1. AgCu3O2 (space group Cmce), -1% biaxial strain in the (001) plane: DFT-PBE hole mass (harmonic mean over directions) 0.475 m_e
2. cubic ZrO2 (space group Fm-3m): DFT-PBEsol hole mass (harmonic mean over directions) 0.703 m_e
3. Ba2ZrSnO6 (space group P4/mmm): DFT-PBE hole mass (harmonic mean over directions) 1.424 m_e
4. GeSi3O8 (space group C2/m), +2% uniaxial strain along [001]: DFT-PBEsol hole mass (harmonic mean over directions) 1.308 m_e, energy relative to the unstrained cell 2.652 meV/atom, uniaxial stress, positive in tension 5.360 GPa